When TaW4 (C2/m) (ε_biax = -2.4% in the (001) plane) is calculated with PBEsol, the mean density of states in a window of roughly ±0.2 eV centred on EF is 0.390 states/eV per atom, the total energy per atom referenced to zero strain is 31.24 meV per atom and the mean in-plane stress σ∥ (positive = tensile) is -12.90 GPa.

When SrHg (Pm-3m) is calculated with PBE+D3, the mean density of states in a window of roughly ±0.2 eV centred on EF is 0.631 states/eV per atom, the average vF is 6.341 10⁵ m/s, the modulus of rigidity (Hill average) is 17.06 GPa, the aggregate Young's modulus Y (VRH) is 43.01 GPa, the C11 is 49.10 GPa and the C12 is 20.32 GPa.

We ran RPBE on Ba3C (P63/mcm) (+1% biaxial strain in the (0001) plane) and found that its mean density of states in a window of roughly ±0.2 eV centred on EF is 0.717 states/eV per atom, its total energy per atom referenced to zero strain is 1.051 meV per atom and its mean in-plane stress σ∥ (positive = tensile) is 0.342 GPa.

When B1 HfN (at 20 GPa) is calculated with revPBE, the mean density of states in a window of roughly ±0.2 eV centred on EF is 0.291 states/eV per atom and the average vF is 11.27 10⁵ m/s.

When NiAs-type IrSn (P63/mmc) (+4.5% uniaxial strain along [1-100]) is calculated with PBE, the mean density of states in a window of roughly ±0.2 eV centred on EF is 0.447 states/eV per atom, the average vF is 6.832 10⁵ m/s, the total energy per atom referenced to zero strain is 12.24 meV per atom and the uniaxial stress (tension positive) is 4.316 GPa.

When Se (C2/m) is calculated with r²SCAN+D3(BJ) (remark: doubtful), the mean density of states in a window of roughly ±0.2 eV centred on EF is 0.126 states/eV per atom.

When Ag2Cu3NiSn2 (Amm2) ((001)-plane biaxial strain: +2%, cell clamped out of plane) is calculated with PBE, the mean density of states in a window of roughly ±0.2 eV centred on EF is 0.419 states/eV per atom.

When AgLiMn2O4 (Pmm2) is calculated with PBE, the mean density of states in a window of roughly ±0.2 eV centred on EF is 0.347 states/eV per atom, the degree of spin polarisation around EF is 73.39 % and the largest on-site spin moment is 3.808 μ_B.